DFT results

r2SCAN+rVV10//rev-vdW-DF2 predicts that the (102) surface of Ni2Si in Pnma (outer planes as cut: Ni/Ni/Si/Si at depths of 0.0/0.5/0.7/0.8 Å, axes: 5.0 × 3.7 × 7.0 Å) (remark: not checked against measurements) has a surface energy per unit area (at mid-range chemical potentials) of 2.30 J m⁻².